Calculated properties

gaseous Mo(C4H6)⁻, sextet, anion of: (butadiene)molybdenum
functional: B2GP-PLYP-D3(BJ)//ωB97X-D3(BJ)
remark: a ground state's spin is unsure
electronic energy of the quartet relative to the sextet: -0.22 eV